[optB86b-vdW] ZrSSe (Se/Zr/S, bottom to top) atop monolayer SnS2, AbC CaB stacking, stacking order: bottom → top, anions: uppercase, in-plane lattices: strained to match (remark: not checked against measurements): Δφ (electrostatic potential in vacuum, above minus below) = -86.1 mV
[HSE06-D3(BJ) on r2SCAN+rVV10 geometries] ZrSe2-supported SnSSe layer (S-Sn-Se bottom to top) in AbC BcA registry, stacking order: bottom → top, anions: uppercase, in-plane lattices: strained to match (remark: not checked against measurements): Δφ (electrostatic potential in vacuum, above minus below) = 243.4 mV
[optB86b-vdW] parallel bilayer of MgBr2 on HfSe2 midway between AbC AbC and AbC BcA stacking, stacking order: bottom → top, anions: uppercase, in-plane lattices: strained to match (remark: not checked against measurements): Δφ (electrostatic potential in vacuum, above minus below) = 108.0 mV
[rev-vdW-DF2] bilayer of GaSe-type GaInSe2 (Se-In-Ga-Se from the bottom) on SnSe2 midway between AbC AccA and AbC BaaB stacking, stacking order: bottom → top, anions: uppercase, in-plane lattices: strained to match (remark: not checked against measurements): Δφ (electrostatic potential in vacuum, above minus below) = 281.5 mV
[optB86b-vdW] 180°-rotated stack of CdI2-type monolayer ZnBr2 on monolayer PtSe2 with AbC AcB registry, stacking order: bottom → top, anions: uppercase, in-plane lattices: strained to match (remark: not checked against measurements): Δφ (electrostatic potential in vacuum, above minus below) = 241.8 mV, interlayer C-mode frequency (rigid-layer approximation) = 13.8 cm⁻¹, layer-breathing mode (LBM) frequency for rigid layers = 25.7 cm⁻¹
[rev-vdW-DF2] bilayer of BiTeI (Te-Bi-I from the bottom) in AbC BaC stacking, stacking listed bottom to top, anions in uppercase (remark: not checked against measurements): Δφ (electrostatic potential in vacuum, above minus below) = -811.7 mV, interlayer C-mode frequency (rigid-layer approximation) = 12.1 cm⁻¹, layer-breathing mode (LBM) frequency for rigid layers = 21.1 cm⁻¹
[optB86b-vdW] PtSSe (S/Pt/Se, bottom to top) atop monolayer ZrS2, AbC BaC stacking, stacking order: bottom → top, anions: uppercase, in-plane lattices: strained to match (remark: not checked against measurements): Δφ (electrostatic potential in vacuum, above minus below) = 531.9 mV, interlayer C-mode frequency (rigid-layer approximation) = 16.3 cm⁻¹, layer-breathing mode (LBM) frequency for rigid layers = 32.5 cm⁻¹
[rev-vdW-DF2] parallel bilayer of GaSe-type InTe in AbbA BccB stacking, stacking listed bottom to top, anions in uppercase (remark: not checked against measurements): Δφ (electrostatic potential in vacuum, above minus below) = -44.3 mV, interlayer C-mode frequency (rigid-layer approximation) = 12.4 cm⁻¹, layer-breathing mode (LBM) frequency for rigid layers = 20.3 cm⁻¹, electrostatic potential offset Δφ of the upper layer relative to the lower (averaged over atomic positions) = -45.2 mV
[rev-vdW-DF2] a bilayer of SnSSe (S-Sn-Se from the bottom) in AbC AcB stacking, sites lettered from the bottom, anions in capitals (remark: not checked against measurements): Δφ (electrostatic potential in vacuum, above minus below) = 570.9 mV, interlayer C-mode frequency (rigid-layer approximation) = 17.6 cm⁻¹, layer-breathing mode (LBM) frequency for rigid layers = 29.5 cm⁻¹
[optB86b-vdW] bilayer of GaSe-type In2SeTe (Se-In-In-Te from the bottom) in AbbA CaaC stacking, stacking listed bottom to top, anions in uppercase (remark: not checked against measurements): Δφ (electrostatic potential in vacuum, above minus below) = 517.0 mV, interlayer C-mode frequency (rigid-layer approximation) = 12.0 cm⁻¹, layer-breathing mode (LBM) frequency for rigid layers = 21.6 cm⁻¹
[optB86b-vdW] a bilayer of ZrSSe (Se-Zr-S from the bottom) on ZrSe2 in AbC CbA stacking, sites lettered from the bottom, anions in capitals, strained to a common lattice (remark: not checked against measurements): Δφ (electrostatic potential in vacuum, above minus below) = 65.4 mV
[optB86b-vdW] a parallel bilayer of CdI2-type ZnBr2 on GaSe midway between AbbA BcA and AbbA CaB stacking, sites lettered from the bottom, anions in capitals, strained to a common lattice (remark: not checked against measurements): Δφ (electrostatic potential in vacuum, above minus below) = 69.2 mV
[optB86b-vdW] bilayer of BiTeBr (Te-Bi-Br from the bottom) in AbC BaC stacking, stacking listed bottom to top, anions in uppercase (remark: not checked against measurements): Δφ (electrostatic potential in vacuum, above minus below) = -1555.2 mV, interlayer C-mode frequency (rigid-layer approximation) = 12.7 cm⁻¹, layer-breathing mode (LBM) frequency for rigid layers = 21.9 cm⁻¹
[optB86b-vdW] an antiparallel bilayer of GaSe-type InS on SnSe2 midway between AbC AccA and AbC BaaB stacking, sites lettered from the bottom, anions in capitals, strained to a common lattice (remark: not checked against measurements): Δφ (electrostatic potential in vacuum, above minus below) = -1.6 mV
[HSE06-D3(BJ) on r2SCAN+rVV10 geometries] α-In2Se3-structured bilayer In2S3 with cation coordination 4-6-6-4 and site sequence AbBcA BaCcB from bottom to top, biaxial strain of -4%, stacking sequence read from the bottom up, capital letters denote anions (remark: not checked against measurements; a layer's own planes slip at some shifts, so it may keep its form only by symmetry): Δφ (electrostatic potential in vacuum, above minus below) = 0.5 mV
[HSE06-D3(BJ) on r2SCAN+rVV10 geometries] bilayer of boron phosphide on MoSSe (Se-Mo-S from the bottom) midway between AbA Ba and AbA Cb stacking, stacking order: bottom → top, anions: uppercase, in-plane lattices: strained to match (remark: not checked against measurements): Δφ (electrostatic potential in vacuum, above minus below) = -635.2 mV